{"compound": "(110) La6Cu5Sb8 surface", "space_group": "#82", "method": "DFT (PBEsol)", "surface energy [J/m2]": 1.02}
{"compound": "VSbO5", "space_group": "C2/c", "method": "r²SCAN+U", "average volume per atom [Å³ per atom]": 14.4}
{"compound": "MgCdZn2Be4Te8", "space_group": "P-4", "method": "r2SCAN meta-GGA", "average volume per atom [Å³ per atom]": 26.7}
{"compound": "Ca2YAgHg2O6", "space_group": "#11", "system": "Na atom occupying a Hg lattice site", "method": "the study of a defect (r²SCAN, against HSE06's band edges)", "E_form (mid-gap Fermi level, growth conditions favoring the defect) [eV]": 0.83}
{"compound": "Ba2GaSbO6", "space_group": "#225", "method": "r2SCAN meta-GGA", "density [g/cm3]": 7.13, "energy relative to the most stable decomposition products [meV atom⁻¹]": -7, "cohesive energy per atom [eV atom⁻¹]": 5.07}
{"compound": "FeGa2O4", "space_group": "#141", "method": "r²SCAN+U", "density [g/cm3]": 5.82, "energy relative to the most stable decomposition products [meV atom⁻¹]": -25}
{"compound": "Ag13Cu4Te3I15", "space_group": "#25", "method": "r²SCAN+rVV10", "E_form [eV atom⁻¹]": -0.16}
{"compound": "thallium(I) hexafluoroantimonate (TlSbF6)", "space_group": "#148", "method": "r2SCAN meta-GGA", "density [g/cm3]": 5.66, "energy relative to the most stable decomposition products [meV atom⁻¹]": -169, "cohesive energy per atom [eV atom⁻¹]": 3.71}
{"compound": "Cu3TaTe4", "space_group": "Fmm2", "method": "HSE06 hybrid DFT", "calculated energy gap [eV]": 1.57}
{"compound": "KAlOS", "space_group": "#64", "method": "G₀W₀@r²SCAN", "calculated QP gap at the G0W0 level [eV]": 5.77}
{"compound": "(11-24) NaCuS surface", "space_group": "#194", "method": "the study of adsorption in HSE06+D4 (starting from r²SCAN's structures)", "ΔE_ads(CO) at the HSE06-D4 level [eV]": -0.62}
{"compound": "(010) AcTe3 surface", "space_group": "#63", "method": "vdW-DF-cx", "surface energy [J/m2]": 0.19}
{"compound": "RbHf6N7", "space_group": "#156", "method": "r2SCAN meta-GGA", "shear modulus of elasticity [GPa]": 123, "Young modulus [GPa]": 304}
{"compound": "beta-Y5Mg24", "method": "r2SCAN meta-GGA", "density [g/cm3]": 2.41, "energy relative to the most stable decomposition products [meV atom⁻¹]": 10, "cohesive energy per atom [eV atom⁻¹]": 2.19, "density of states at the Fermi level [per eV per atom]": 0.62}
{"compound": "(113) Er2RhSi3 surface", "space_group": "#70", "method": "r2SCAN meta-GGA", "surface energy [J/m2]": 1.48}
{"compound": "LaBiS", "space_group": "P4/nmm", "method": "r²SCAN+rVV10", "E_form [eV atom⁻¹]": -1.73}
{"compound": "inverse perovskite Sr3GeO", "space_group": "#62", "method": "HSE06 hybrid DFT", "calculated minimum direct band gap [eV]": 0.78, "calculated E_gap with SO coupling [eV]": 0.74}
{"compound": "PrOs2", "space_group": "P63/mmc", "system": "(0001) surface", "method": "r²SCAN+rVV10", "surface energy [J/m2]": 1.94}
{"compound": "Na2S·5H2O", "space_group": "#63", "method": "r²SCAN+rVV10", "hole self-trapping energy [eV]": 0.65, "separation between the STH level and the top of the valence band [eV]": 1.62}
{"compound": "(110) CuNbO3 surface", "space_group": "#12", "method": "r²SCAN+U+rVV10", "surface energy [J/m2]": 0.83}
{"compound": "(001) Li7AlNb2O10 surface", "space_group": "#2", "method": "r2SCAN meta-GGA", "surface energy [J/m2]": 0.78}
{"compound": "Ba4Al6O12(O2)", "space_group": "#121", "method": "HSE06 hybrid DFT", "calculated energy gap [eV]": 3.95}
{"compound": "Be5TiN4", "space_group": "#59", "method": "r2SCAN meta-GGA", "magnetic moment per atom [μ_B/atom]": 0.00}
{"compound": "LiBiS2", "space_group": "Cmme", "method": "an optimally tuned hybrid with spin-orbit coupling", "calculated energy gap [eV]": 1.28}